Calculated properties

Within rVV10, a sheet of NbSn2S6 (P-31m) (2 layers) is found to have an average DOS within approximately ±0.2 eV of the Fermi level of 0.217 states/eV per atom. Within PBEsol+DMFT, Ga5 La1 Pd1 (P4/mmm, no. 123) is found to have a largest long-lived d-shell local moment in the paramagnetic state of 0.013 μ_B and a max. d-shell μ_inst of 0.779 μ_B. Pd7AuAl8 (Cm) was studied in BEEF-vdW, where its average volume per atom equals 16 A^3/atom. Within BLYP, Pd8 Ta1(100) (I4/mmm, no. 139) (4.1 Å slab) is found to have a workfunction of 4.3 eV. Ti (titanium) (P6/mmm, no. 191) was studied in r2SCAN+rVV10, where its average DOS within approximately ±0.4 eV of the Fermi level equals 1.019 states/eV per atom. Fe1 Nb1 Ni2(100) (I4/mmm, no. 139) (9.0 Å slab) was studied in DFT (PBEsol), where its surface energy γ equals 2.7 J m-2. Within RS-DDH, P substituting for N (next to 2 Ge and 2 Si) in SnGe2Si3N8 (Imm2) (1 in 16) is found to have a theoretical width of the largest electronic gap close to EF of 1.942 eV and a theoretical energy gap between occupied and unoccupied states of 1.942 eV. Within GW (G0W0 from HSE06), ordered Mg₀.₅Zn₀.₅CN₂ (P2/m, no. 10) is found to have a theoretical band gap Eg of 4.6 eV. Within HSE06 hybrid DFT, a neutral Ni vacancy (VNi) in Ni1 Pd2 Sc3 (P4/mmm, no. 123) (24 atoms per supercell, pure elements as reference) (remark: doubtful: it includes the strain energy of another functional's geometry) is found to have an E_f of 1.5 eV. In1 Sn2 Te4(110) (I4̄2d, no. 122) (7.4 Å slab) was studied in r2SCAN meta-GGA, where its workfunction equals 5.0 eV. Cd substituting for Sn in Ga5AlSn (P4/mmm) (1 in 4) was studied in r2SCAN meta-GGA, where its average DOS within approximately ±0.4 eV of the Fermi level equals 0.356 states/eV per atom. La1 Na1 O4 Ti1(100) (P4/nmm, no. 129) (5.6 Å slab) was studied in AM05 (remark: doubtful: it includes the strain energy of another functional's geometry), where its surface energy γ equals 1.0 J m-2.